First-principles data

[rVV10] Pd₅Ag₂Au in Cmmm, no. 65 (remark: doubtful: it includes the strain energy of another functional's geometry): ΔE_mix vs. Cmmm Pd₅Ag₃ and Cmmm Pd₅Au₃ = -2.655 meV/atom